Simulation summary

At the DD-PBE0 on HSE06 geometries level, Os on Hf's site in monoclinic HfO2 (P21/c) (charge +1, spin 3/2, about C1 symmetry, nucleus: O with 1 Os at 1.89 Å and 2 Hf at 2.11 to 2.20 Å, 1.89 Å from the atom with the most spin) shows a ¹⁷O hyperfine coupling (A$_{xx}$ + A$_{yy}$ + A$_{zz}$)/3 of -4.96 MHz, an anisotropic ¹⁷O hyperfine coupling constant b (A∥ = a + 2b) of 5.59 MHz, an eQV_zz/h at the ¹⁷O nucleus of -4.39 MHz and a Voronoi spin population of the atom of 0.193 electrons.

According to r²SCAN with a full core hole, an O atom (neighbours Ga at 1.85 Å (which has 5 O), Ga at 1.90 Å (3 O), Zn at 1.97 Å (5 O); 3.24 Å from the defect) at an O vacancy (charge 0; the missing O was bonded to 3 Ga; nearest metals Ga at 1.5 Å, Ga at 1.7 Å, Ga at 2.9 Å, Ga at 3.0 Å and Zn at 3.5 Å) in amorphous ternary oxide containing gallium and zinc in a mole ratio of 5 to 1 (1 eV broadening, energy scale calibrated to ZnO's measured peak) (remark: not checked against measurements; a learned potential made the glass) has an O K-edge absorption cross section at the 1st of 3 peaks of 0.91 Mb, an absolute height of the 2nd of 3 peaks in the oxygen K-edge absorption spectrum of 1.16 Mb and an O K-edge absorption cross section at the 3rd of 3 peaks of 0.40 Mb.

According to PBE0-D3(BJ)/SMD//B3LYP-D4, the aqueous cleavage of the Si-Si bond of Si(NH2)3-SiH3 (a cluster model of silicon-rich nitride) by OH⁻ (3 further explicit waters, etchant at 1 mol/L, associative path) (remark: this method missed its lab check; the change with temperature is unreliable) has a log10 of the per-bond transition state theory rate in s⁻¹ at 80 °C in 1 M etchant of 2.0.

At the r²SCAN+rVV10 level, the band of the O-H stretch of weakly hydrogen-bonded OH bonded to Si (2 modes per cell) at the reacting site before the step O-HfCl3* + MeNH2 → O-HfCl2(NHMe)* + HCl (earlier: HfCl4 binds at O-H and loses Cl as HCl) on α-cristobalite SiO$_2$(101) surface with 4.9 single silanol groups per nm² (1.6 nm² cell) (remark: such values missed their lab check in r2SCAN+rVV10; rough for a hydrogen-bonded group) shows a Morse-estimated fundamental ν$_{01}$ of 3589 1/cm.

According to DFT (r2SCAN), an O atom (bonded to 3 Ga; 2.69 Å from the defect) at an O vacancy (charge +2; the missing O was bonded to 2 In and 1 Ga; nearest metals In at 2.1 Å, Ga at 2.2 Å, In at 2.5 Å, In at 2.9 Å and In at 3.1 Å) in amorphous ternary oxide containing indium and gallium in a mole ratio of 1 to 2 (remark: not checked against measurements; a learned potential made the glass; includes a lasting rearrangement of the glass; without the cell's charged background, about 0.2 eV higher per unit of positive charge; with the core hole its sign may differ) has an initial-state O 1s binding energy relative to the average for oxygen in the defect-free film of 0.51 eV and an initial-state O 1s core-level binding energy shift relative to the same atom in the defect-free structure of 0.32 eV.

According to DFT-PBEsol, ZnO(10$\bar{1}$0)-supported Fe_5 (clean surface, wurtzite phase) (unreacted with the surface) (remark: the same calculation in r2SCAN+rVV10 missed its lab check) has an energy difference between heaped or upright and flat-lying structures (former minus latter) of -0.17 eV.

At the r²SCAN on PBEsol geometries level, random substitution of tantalum by molybdenum in TaC (Fm$\bar{3}$m) (12.0 per 100 lattice sites, or 24% of the Ta sites) shows an electronic density of states at the Fermi energy, N(E$_F$) of 0.29 states/(eV atom).

According to r²SCAN+rVV10//rev-vdW-DF2, the reaction cyclo[CH$_2$CH$_2$CH$_2$CHCH]* → cyclo[CH$_2$CH$_2$CHCHCH]* + H* on Al-terminated Ni$_2$Al$_3$(10$\bar{1}$1) (remark: the same calculation in rev-vdW-DF2 missed its lab check) has a transition-state energy relative to the adsorbed reactant of 1.02 eV and an energy of the activated complex relative to the reactant in the gas phase of -0.69 eV.

At the DD-PBE0 on HSE06 geometries level, a germanium dopant on an aluminum site paired with a zirconium dopant on an aluminum site (Ge$_{Al}$–Zr$_{Al}$) in AlN (charge +1, spin 1/2, about Cs symmetry, nucleus: Al with 4 N at 1.85 to 1.90 Å, 3.2 Å from the atom with the most spin, mean of 2 alike) (remark: this charge is never the stable one; the sign means little, as η is near 1) shows an e²qQ/h of ²⁷Al of 2.75 MHz.

At the r²SCAN on HSE06 geometries level, P on Si's site next to P on Si's site in HfSiO4 (I41/amd) (charge +1, spin 1/2, about C1 symmetry, nucleus: O with 1 P at 1.60 Å and 2 Hf at 2.23 to 2.29 Å, 1.6 Å from the atom with the most spin) (remark: this charge is never the stable one) shows an eQV_zz/h at the ¹⁷O nucleus of -5.76 MHz and a Voronoi spin population of the atom of 0.026 electrons.

According to RPBE//r²SCAN+rVV10, the reaction Co* + 2 F* + Hhfac(g) → Co vacancy + CoF(hfac)(g) + HF(g) at a top Co atom (originally bonded to 5 F) on CoF2(110) (1.25 nm² cell) (remark: r2SCAN+rVV10 missed its lab check on which materials etch; its electronic state is in doubt) has an overall energy of reaction per atom etched of 1.33 eV.

At the HSE06 on r²SCAN geometries level, an O atom (bonded to 3 In; 3.30 Å from the defect) at an O vacancy (charge 0; the missing O was bonded to 1 In and 2 Ga; nearest metals Ga at 1.7 Å, Ga at 2.0 Å, In at 2.4 Å, In at 2.9 Å and Ga at 3.7 Å) in amorphous ternary oxide containing indium and gallium in a mole ratio of 2 to 1 (remark: such values missed their lab check; a learned potential made the glass; it may ionize in a larger cell) shows an electric quadrupole coupling constant C_Q of the O-17 nucleus of 5.28 MHz.

According to PBEsol on HSE06 geometries, a carbon dopant on an oxygen site paired with a titanium dopant on a zirconium site (C$_{O}$–Ti$_{Zr}$) in monoclinic ZrO$_2$ (P2$_1$/c) (charge +1, spin 1/2, on the O site with 3 Zr at a mean 2.09 Å, about C1 symmetry, nucleus: Ti with 1 C at 1.97 Å and 6 O at 1.98 to 2.28 Å, part of the defect, 1.97 Å from the atom with the most spin) (remark: transition-metal guests' couplings missed their lab check; this charge is never the stable one; much of the isotropic part may be the PAW potential's error; the orbital term is left out, and may be large) has an isotropic hyperfine parameter a for ⁴⁷Ti of 4.25 MHz.

According to optB88-vdW//rev-vdW-DF2, the elementary step AlCl3* → AlCl2* + Cl* on the Cl-precovered (8.6 per nm²) Al-terminated Al3Ta(110) surface (lateral cell area: 1.4 nm²) (remark: the same calculation in rev-vdW-DF2 missed its lab check on clean surfaces' barriers; the surface itself rearranges; the layer rearranges into a higher form than its reference, and a lower one may exist; an adsorbed state may be short-lived; the layer has a lower arrangement that the search missed; the barrier may be far too high, as the path may not begin at the reactant's lowest pose; may include a further rebuilding of the surface; no saddle, and the path may rise further) has a barrier along the proposed path, relative to the adsorbed reactant of 1.44 eV.

At the RPBE//rev-vdW-DF2 level, the reaction Ir(hfac)(CO)2* → Ir(CO)2* + hfac* on Ir(211) precovered with 7.7 O per nm² (1.82 nm² cell, hfac: hexafluoroacetylacetonate) shows an energy of the activated complex relative to the reactant in the gas phase of 2.16 eV.

At the B3LYP-D4/C-PCM level, the first TS on the In–Sb cleavage pathway for water attack on the InSb model cluster In(OH)$_2$(H$_2$O)-SbH$_2$ in aqueous solution (3 further explicit waters, in pure water, hydrolysis; at this point: 2 In-O bonds form and In-Sb breaks) shows a length of the In–Sb bond to the leaving group of 3.833 Å and an imaginary frequency (absolute value) of 72 1/cm.

At the transition-state theory with Eckart tunneling on PBE0-D3(BJ)//ωB97X-D3(BJ) level, the gas-phase insertion SiH3N(CH3)2 + SiHCl → CH3N(CH3)SiH2SiH2Cl (remark: the same calculation in ωB97M-V missed its lab check on rates; overstated, as the saddle lies below the reactants; may be far slower at low pressure) shows a base-10 logarithm of the limiting high-pressure rate constant k$_∞$ in cm³ molecule⁻¹ s⁻¹ at 100 °C of -9.4, a base-10 logarithm of the limiting high-pressure rate constant k$_∞$ in cm³ molecule⁻¹ s⁻¹ at 200 °C of -9.8, a base-10 logarithm of the limiting high-pressure rate constant k$_∞$ in cm³ molecule⁻¹ s⁻¹ at 300 °C of -10.5 and a base-10 logarithm of the limiting high-pressure rate constant k$_∞$ in cm³ molecule⁻¹ s⁻¹ at 400 °C of -11.1.

At the r²SCAN+rVV10 on rescaled rev-vdW-DF2 geometries level, Pt in place of one N atom in the top plane of the N-terminated ε-TaN(10-11) surface (Pt relaxes off the site) (remark: the same calculation in rev-vdW-DF2 missed its lab check on pure metals) shows an E$_{sub}$(Pt_N), references solid Pt and gaseous NH$_3$ − 3/2 H$_2$ of 1.23 eV and a ΔE$_{seg}$ (this site minus the equivalent site at 4.8 Å depth) of -5.91 eV.

At the DFT (r2SCAN) level, an O atom (bonded to 2 In and 1 Ga; 3.50 Å from the defect) at an O vacancy (charge 0; the missing O was bonded to 1 In and 2 Ga; nearest metals Ga at 1.5 Å, Ga at 1.7 Å, In at 2.2 Å, Ga at 3.5 Å and Ga at 3.6 Å) in amorphous ternary oxide containing indium and gallium in a mole ratio of 1 to 5 (remark: such values missed their lab check; a learned potential made the glass) shows an electric quadrupole coupling constant C_Q of the O-17 nucleus of 6.01 MHz and a η (EFG) of 0.27.

According to ωB97M-V//r²SCAN+rVV10, the ligand transfer F* + AlCl2(CH3) → Cl* + AlFCl(CH3), which hands Cl to a top La atom (originally bonded to 9 F) on LaF$_3$ (0001) surface (1.33 nm² cell) (remark: r2SCAN+rVV10 missed its lab check on barriers; a higher saddle may lie on the way; a lower path may exist; other bonds change too) has an activation barrier relative to the adsorbed state of 0.83 eV, a transition-state energy vs. reactants at infinite separation of -1.40 eV, a reverse barrier height referenced to the adsorbed products of 1.38 eV and an E$_a$,overall (largest rise from any state to a later one, incl. desorption) of 2.37 eV.

At the LAK on r²SCAN geometries level, an O atom (bonded to 3 In and 1 Zn; 2.78 Å from the defect) at interstitial H (charge -1; as H on metal; nearest metals Zn at 1.9 Å, In at 1.9 Å, In at 2.1 Å, In at 3.1 Å and In at 3.2 Å) in amorphous In-Ga-Zn oxide (In:Ga:Zn = 3:1:1) (remark: such values missed their lab check; a learned potential made the glass; usually not the lowest form at this charge; includes a lasting rearrangement of the glass) shows an electric quadrupole coupling constant C_Q of the O-17 nucleus of -1.50 MHz.

At the hybrid DFT (HSE06) level, a Si atom (bonded to 4 N at 1.66 to 1.86 Å; 3.1 Å from the defect's centre; 3.2 Å into the amorphous Si3N4 from the interface at the metal face (0001) of Al0.25Ga0.75N) at an N vacancy (charge +3; 5.3 Å into the amorphous Si3N4 from the interface at the N face (000-1) of Al0.25Ga0.75N) in a stack of Si3N4 on the polar faces of Al0.25Ga0.75N (remark: one small model of the interface; includes a wider rearrangement of the stack; atoms move off their sites) shows a ground-state intrinsic atomic orbital (IAO) charge on the silicon atom of 1.50 e.

According to rev-vdW-DF2, the reaction Ni(CH2CHCH2)(Cp)* → Ni(cyclo[CCHCHCHCH])(CH2CHCH2)* + H* on Ni-terminated δ-Ni2Si(100) (axes b < a < c) precovered with 7.6 H per nm² (1.05 nm² cell) (remark: this method missed its lab check on clean surfaces' barriers; the layer rearranges into a higher form than its reference, and a lower one may exist; DFT didn't follow the whole path; it binds differently on the clean surface) has a change in transition-state energy from the clean surface, with both energies relative to the gas of 1.22 eV.

According to DD-r²SCAN, an oxygen antisite on the nitrogen site (O$_{N}$) in sinoite (Si$_2$N$_2$O) (net spin 1 μB at charge 0 and 0 μB at charge -1, in a metastable form at charge -1) (remark: one charge is never the lowest (negative U); such values missed their lab check) has a free-to-bound emission linewidth at 0 K (electron capture in charge state 0) of 0.71 eV and a 0 K emission peak width (FWHM) for capture of a VBM hole by the -1 charge state of 0.72 eV.

According to PW6B95-D3(BJ)//ωB97X-D3(BJ), the product complex of the gas-phase ligand exchange Ga(C2H5)F2 + Zn(C2H5)2 → Ga(C2H5)2F + Zn(C2H5)F (singlet) (remark: not checked against measurements) has a ΔH_298 with respect to the isolated reactants of -164.4 kJ/mol.

At the r²SCAN+rVV10//rev-vdW-DF2 level, *RhCl(CO)$_2$ → *RhCl(CO) + *CO on Rh(211) (CO precoverage 7.5 nm⁻²) (1.07 nm² cell) (remark: the same calculation in rev-vdW-DF2 missed its lab check on clean surfaces' barriers; the saddle has no imaginary mode on a rigid slab; any barrier to entering the layer is left out; the saddle is mainly another motion than the bond's breaking; the slab's lower magnetic state isn't used) shows an energy of the activated complex relative to the reactant in the gas phase of -3.94 eV.

At the DFT (r2SCAN) level, a Zn atom (with a share of the trapped electrons; neighbours O at 1.99, 2.02 and 2.02 Å; nearest metal Ga at 2.62 Å; 1.97 Å from the defect) at an O vacancy with one H 2.2 Å away (charge -1; as H on metal; the missing O was bonded to 1 Ga and 3 Zn; the metals nearest to the vacant site are Ga at 1.5 Å, Zn at 1.7 Å, Zn at 1.8 Å, Zn at 2.0 Å and Ga at 3.3 Å) in amorphous ternary oxide containing gallium and zinc in a mole ratio of 1 to 1 (remark: such values missed their lab check; a learned potential made the glass; metals trap two of the electrons) shows a zinc-67 quadrupolar coupling C_Q of 20.4 MHz and a η (EFG) of 0.48.

According to PBE0-D3(BJ)//ωB97X-D3(BJ), the gas-phase dissociative ionization e⁻ + Se(tBu)2 → Se(tBu)⁺ + tBu + 2 e⁻ (remark: not checked against measurements) has a thermochemical threshold at 0 K of 10.55 eV.

According to DFT (r2SCAN), Y substituting for Nb in amorphous Ni$_{60}$Nb$_{40}$ (mean over sites) (remark: a learned potential made the glass) has a Q$_B$(Y) of 1.48 e, a V$_{Bader}$(Y) of 13.7 Å³, a magnetic moment of the yttrium atom, m(Y) of 0 Bohr magnetons and a shortest Y–X distance (X = any atom) of 2.68 Å.

According to DFT (r2SCAN), an O atom (bonded to 3 Ga; 2.29 Å from the defect) at an O vacancy (charge +2; the missing O was bonded to 3 Ga; nearest metals Ga at 2.4 Å, Ga at 2.5 Å, Ga at 2.7 Å, Ga at 3.1 Å and Ga at 3.7 Å) in amorphous form of Ga$_2$O$_3$ (remark: not checked against measurements; a learned potential made the glass; includes a lasting rearrangement of the glass; without the cell's charged background, about 0.2 eV higher per unit of positive charge; with the core hole its sign may differ) has an initial-state O 1s binding energy relative to the average for oxygen in the defect-free film of 0.82 eV and an initial-state O 1s core-level binding energy shift relative to the same atom in the defect-free structure of 0.69 eV.

At the r²SCAN+rVV10 level, a 3-atom Mg cluster on Ru(0001) (lowest form found, unreacted with the surface) (remark: this method missed its lab check; a much lower form may have been missed; the program warned about an electronic state; the heaped form may be barely stable, or a saddle) shows a cluster binding energy per atom vs. separated adatoms on the surface (positive = bound) of -0.09 eV, an adatom detachment energy (one atom, final state an isolated adatom) of -0.16 eV, a formation energy per atom with respect to bulk metal of -0.79 eV and a binding energy per atom relative to free atoms (positive = bound) of 2.61 eV.

According to RPBE//rev-vdW-DF2, the reaction Ru(Me-amd)2(CO)2* → Ru(Me-amd)(CO)2* + Me-amd* on Al-terminated RuAl(100) precovered with 1.9 Me-amd per nm² (1.61 nm² cell, Me-amd: N,N'-dimethylacetamidinate) (remark: the clean surface was searched harder than the layer; DFT didn't follow the whole path; the clean surface's value is doubtful) has a change in transition-state energy from the clean surface, with both energies relative to the gas of 1.13 eV.